Ti-Mn-Co-Ga compound Ti15Mn8Co8Ga (F-43m, no. 216)
functional: PBEsol, Reuss's bound at 300 K
PBEsol-calculated K_Reuss at 300 K: 196.1 GPa